{"compound": "SiH3(NEt2) adsorbed on amorphous SiO2 with 4.1 OH per nm²", "system": "coverage 0.69 × 10¹⁴ cm⁻², molecular state", "method": "r2SCAN+rVV10", "remark": "this method missed its lab check; one small patch, and a learned potential made the glass; the surface is metastable, as it has a lower form", "E_ads (negative for stable adsorption) [eV]": -0.94}
{"compound": "single-layer WS2 with an amorphous HfO2 overlayer", "system": "O atom (bonded to 1 H at 0.97 Å and 3 Hf at 2.42 to 2.49 Å; 1.8 Å into the amorphous HfO2 from the interface) in a stack", "method": "HSE06 on HSE06+D3(BJ) geometries", "remark": "one small model of the interface", "ground-state intrinsic atomic orbital (IAO) charge on the oxygen atom [e]": -0.85}